Computed values

- SrBi2Nb2O9 (Cmc21), electrons: r2SCAN with spin–orbit coupling S at carrier concentration 1e+18 cm⁻³ and T = 300 K -566 μV K⁻¹, S at carrier concentration 1e+19 cm⁻³ and T = 300 K -369 μV K⁻¹, S at carrier concentration 1e+20 cm⁻³ and T = 300 K -178 μV K⁻¹, S at carrier concentration 1e+21 cm⁻³ and T = 300 K -33 μV K⁻¹
- ordered In1.5Ga0.5F3 (Fmmm, orthorhombic), electrons as charge carriers: HSE06 with spin–orbit coupling S at carrier concentration 1e+18 cm⁻³ and T = 300 K -524 μV K⁻¹, S at carrier concentration 1e+19 cm⁻³ and T = 300 K -328 μV K⁻¹, S at carrier concentration 1e+20 cm⁻³ and T = 300 K -157 μV K⁻¹, S at carrier concentration 1e+21 cm⁻³ and T = 300 K -46 μV K⁻¹